[r²SCAN] ordered Sc0.5In0.5N (Pmmn, #59), under uniaxial strain of -2% in the [001] direction: energy relative to the unstrained cell = 5.046 meV/atom, uniaxial stress, positive in tension = -6.558 GPa
[GGA-PBEsol] Ca3Te2Se (Immm, #71): bulk modulus = 44 GPa
[GGA-PBEsol] Pd5Ag2Cu (I4/mmm, #139): bulk modulus = 176 GPa
[rVV10] HfZrPtSe6 (P3m1, #156), under +1.12% shear between [11-20] and [1-100]: lowest optical phonon at the zone centre (negative if imaginary) = 20.19 cm⁻¹
[r²SCAN] Fe2GeS4 (I-42m, #121) (remark: without LO-TO splitting): highest zone-center phonon frequency = 368 cm-1
[r²SCAN] Zr6ZnAg (Pm-3, #200): electron-phonon coupling constant λ = 0.979, electrons' mean free path at 300 K = 2.114 nm
[optB86b-vdW] Al7NP3As3 (R3m, #160) (remark: doubtful: it includes the strain energy of another functional's geometry): formation energy = -0.54 eV/atom
[BLYP] GaO (Imm2, #44): mean electronic relative permittivity = 4.373, long-wavelength refractive index (mean over directions) = 2.091